Calculated properties

monoclinic Na3YB2O6 (P2_1/c) / r2SCAN / modulus of rigidity (G): 26.4 GPa / Young's modulus of elasticity: 69.3 GPa / Poisson ratio (ν): 0.31 / calculated density: 3.15 g/cm3 / bulk modulus of elasticity: 60.8 GPa / universal anisotropy index (5G_V/GR + KV/KR − 6): 2.2
orthorhombic Ga5Au2Sr (Immm) / r2SCAN / nearest-neighbour Au–Ga distance: 2.55 Å / nearest-neighbour Sr–Au distance: 3.31 Å
triclinic C10H13NO6 (P1) / r2SCAN + spin-orbit coupling / SOC-induced valence-band spin splitting: 0.00 meV / spin-orbit-induced spin splitting in the conduction band: 0.00 meV
orthorhombic Co2NiLiF8 (Cmmm) / HSE06 / calculated smallest direct band-gap energy Eg,dir: 0.50 eV
monoclinic Zn2Au5Ag5 (C2/m) / r2SCAN / nearest-neighbour Au–Zn distance: 2.70 Å / nearest-neighbour spacing d(Ag–Ag): 2.80 Å / nearest-neighbour spacing d(Au–Au): 2.85 Å
monoclinic Al2Zn2Mg7 (C2/m) / r2SCAN / width of the hyperbolic frequency range: 0.00 eV / absorptive part ε2 of the interband dielectric function averaged from 800 to 2500 nm: 89
KCdRuCl6 (P312) / r2SCAN+rVV10 / average electron effective mass: 8.90 mₑ
triclinic PaHCl6 (P-1) / r2SCAN+rVV10 / calculated band gap: 2.78 eV